Computed values

Formula	Symmetry	Method	Remark	Result
Pt4GeSi	P4/mmm	PET-OMat-S (machine-learned potential)	-	elastic modulus C44 48.78 GPa; ν_VRH 0.360; v_L (polycrystal) 4.161 km/s; aggregate shear-wave velocity V_S 1.947 km/s; θ_D from elastic constants 256.7 K
In3GaAsSb3	R3m	PET-OMat-S (machine-learned potential)	-	elastic modulus C44 17.42 GPa; ν_VRH 0.285; hardness (Vickers, empirical estimate) 2.978 GPa; v_L (polycrystal) 3.504 km/s; aggregate shear-wave velocity V_S 1.921 km/s; θ_D from elastic constants 198.4 K
Au₅Y	P-62m	PET-OMat-S (machine-learned potential)	-	elastic modulus C44 7.21 GPa; ν_VRH 0.434; v_L (polycrystal) 2.863 km/s; aggregate shear-wave velocity V_S 0.974 km/s; θ_D from elastic constants 122.6 K
MgTaZn₂	Fm-3m	hybrid DFT (HSE06)	-	elastic modulus C44 64.47 GPa; ν_VRH 0.386
Nb3Al3Si2C4	P-3m1	PET-OMat-S (machine-learned potential)	-	elastic modulus C44 38.53 GPa; ν_VRH 0.329; v_L (polycrystal) 7.085 km/s; aggregate shear-wave velocity V_S 3.575 km/s; θ_D from elastic constants 513.5 K
YVN2	P63/mmc	PET-OMat-S (machine-learned potential)	-	elastic modulus C44 122.4 GPa; ν_VRH 0.219; v_L (polycrystal) 7.824 km/s; aggregate shear-wave velocity V_S 4.694 km/s; θ_D from elastic constants 692.7 K
O₆SrTe₂	R3	rVV10	-	elastic modulus C44 27.80 GPa; highest zone-center phonon frequency of the computed cell 648.5 cm⁻¹; ν_VRH 0.314
HfRh₂Sc₂	P-3m1	MACE-MPA-0 (machine-learned potential)	-	elastic modulus C44 57.14 GPa; ν_VRH 0.344; v_L (polycrystal) 4.606 km/s; aggregate shear-wave velocity V_S 2.247 km/s; θ_D from elastic constants 277.0 K
CsRbSb₂Zn₂	P-3m1	PET-OMat-S (machine-learned potential)	-	elastic modulus C44 9.75 GPa; ν_VRH 0.208; v_L (polycrystal) 3.141 km/s; aggregate shear-wave velocity V_S 1.906 km/s; θ_D from elastic constants 189.5 K
CsSeTeY	R3m	PET-MAD-S 1.6 (machine-learned potential)	-	elastic modulus C44 19.60 GPa; ν_VRH 0.245; v_L (polycrystal) 3.436 km/s; aggregate shear-wave velocity V_S 1.996 km/s; θ_D from elastic constants 199.7 K
Ge4TeSe3	R3m	DFT (PBEsol)	-	elastic modulus C44 36.91 GPa; highest zone-center phonon frequency of the computed cell 144.0 cm⁻¹; energy of mixing ΔE_mix (reference states: GeTe and GeSe, both in space group R3m) 23.25 meV/atom; ν_VRH 0.228; v_L (polycrystal) 3.766 km/s; aggregate shear-wave velocity V_S 2.235 km/s
LaMnGa	P4/nmm	hybrid DFT (HSE06)	not the ground state; doubtful	elastic modulus C44 26.57 GPa; ν_VRH 0.263; v_L (polycrystal) 4.011 km/s; aggregate shear-wave velocity V_S 2.275 km/s; θ_D from elastic constants 259.2 K